DFT results

Within DFT (PBEsol), N substituting for O (site 3 of 4) in Mg6CdZnO8 in C2/m (6.25% N) is found to have a M<sub>tot</sub> per cell of 1 μ_B and a largest single-site spin moment (m<sub>max</sub>) of 0.503 μ_B.

The (001) surface plane of orthorhombic Zr-Zn-In compound Zr<sub>6</sub>Zn<sub>5</sub>In in Immm, No. 71 (slab thickness = 6.5 Å) was studied in r2SCAN meta-GGA, where its electronic density of states near the Fermi level (within about 0.2 eV) equals 0.955 states/eV per atom.